Simulation summary

According to DFT-HSE06, ZnCdTe2 (space group Cm, no. 8) has a crystallographic density Dx of 5.612 g/cm3, a mean nearest-neighbor separation of 2.707 Å, a unit-cell edge length a of 14.87 Å, a lattice constant b of 4.478 Å, a lattice parameter c of 7.808 Å and a β angle of the conventional unit cell of 99.79 degrees. At the DFT-r2SCAN level, HgPd2Cu3 (space group P-3m1, no. 164) shows a crystallographic density Dx of 11.91 g/cm3, a mean nearest-neighbor separation of 2.597 Å, a unit-cell edge length a of 4.291 Å, a lattice parameter c of 5.278 Å, an average distance from Pd to its 8 nearest neighbors of 2.622 Å and an average distance from Hg to its 8 nearest neighbors of 2.653 Å. According to DFT-r2SCAN, Mn4AlC (space group I422, no. 97) has a crystallographic density Dx of 7.251 g/cm3, a mean nearest-neighbor separation of 2.171 Å, a unit-cell edge length a of 5.339 Å, a lattice parameter c of 4.157 Å and an average of the 10 shortest interatomic distances from the Al site of 2.249 Å. At the DFT-r2SCAN level, KZn2AlO4 (space group I-42m, no. 121) shows a crystallographic density Dx of 4.362 g/cm3, a mean nearest-neighbor separation of 1.925 Å, a unit-cell edge length a of 5.158 Å, a lattice parameter c of 7.463 Å and an average of the 4 shortest interatomic distances from the K site of 2.498 Å. According to DFT-r2SCAN, TiV2TaSi4 (space group Pmm2, no. 25) has a crystallographic density Dx of 6.500 g/cm3, a mean nearest-neighbor separation of 2.551 Å, a unit-cell edge length a of 2.947 Å, a lattice constant b of 7.996 Å, a lattice parameter c of 4.803 Å and an average of the 6 shortest interatomic distances from the V site of 2.519 Å. At the DFT-r2SCAN level, Ti2Mo2C3N (space group Cmmm, no. 65) shows a crystallographic density Dx of 6.884 g/cm3, a mean nearest-neighbor separation of 2.091 Å, a unit-cell edge length a of 6.130 Å, a lattice constant b of 8.549 Å, a lattice parameter c of 3.109 Å and an average of the 6 shortest interatomic distances from the Mo site of 2.172 Å. According to DFT-r2SCAN, ZnAlB4 (space group Immm, no. 71) has a crystallographic density Dx of 4.305 g/cm3, a mean nearest-neighbor separation of 1.960 Å, a unit-cell edge length a of 3.025 Å, a lattice constant b of 5.237 Å, a lattice parameter c of 6.604 Å and an average of the 12 shortest interatomic distances from the Zn site of 2.406 Å. At the DFT-r2SCAN level, ZrHfGa6 (space group P4/mmm, no. 123) shows a crystallographic density Dx of 8.423 g/cm3, a mean nearest-neighbor separation of 2.860 Å, a unit-cell edge length a of 4.045 Å, a lattice parameter c of 8.290 Å and an average of the 12 shortest interatomic distances from the Zr site of 2.892 Å. At the DFT-HSE06 level, NaPSSe2 (space group Immm, no. 71) shows a crystallographic density Dx of 2.798 g/cm3, a mean nearest-neighbor separation of 2.340 Å, a unit-cell edge length a of 7.368 Å, a lattice constant b of 8.534 Å, a lattice parameter c of 9.209 Å and an average of the 10 shortest interatomic distances from the Na site of 3.511 Å. According to DFT-HSE06, Mg3HgSe4 (space group Cmmm, no. 65) has a crystallographic density Dx of 5.726 g/cm3, a mean nearest-neighbor separation of 2.730 Å, a unit-cell edge length a of 7.800 Å, a lattice constant b of 11.17 Å, a lattice parameter c of 3.922 Å and an average of the 6 shortest interatomic distances from the Hg site of 2.829 Å. At the DFT-HSE06 level, CaScPO (space group Pmma, no. 51) shows a crystallographic density Dx of 2.785 g/cm3, a mean nearest-neighbor separation of 2.275 Å, a unit-cell edge length a of 6.046 Å, a lattice constant b of 3.986 Å, a lattice parameter c of 6.531 Å and an average distance from Ca to its 2 nearest neighbors of 2.207 Å. At the DFT-r2SCAN level, Sr3La2O6 (space group I4/mmm) shows a crystallographic density Dx of 4.977 g/cm3, a mean nearest-neighbor separation of 2.324 Å, a unit-cell edge length a of 4.512 Å, a lattice parameter c of 20.87 Å and an average of the 5 shortest interatomic distances from the La site of 2.300 Å.